Simulation summary

Crystal; Space group; Case; Theory; Remark; Result; experiment
Ni2SeTe; #99; -; PBE+D3(BJ); -; bulk modulus 55 GPa; -
Al2InSb3(11-20); #156; slab thickness = 8.9 Å; r²SCAN; -; surface formation energy 0.54 J m⁻²; -
α-quartz SiO2(0001); -; slab thickness = 9.1 Å; LDA; doubtful: it includes the strain energy of another functional's geometry; surface formation energy 2.54 J m⁻²; SiO2 (quartz, P3121): mean surface energy 0.78 J/m² (powder)
GaZnAu; #189; -; r²SCAN; -; "a 7.219 angstrom; lattice constant c 3.338 angstrom; D_calc 10.98 g/cm^3; mean nearest-neighbour (NN) spacing 2.635 angstrom; shortest nearest-neighbor distance 2.590 angstrom"; -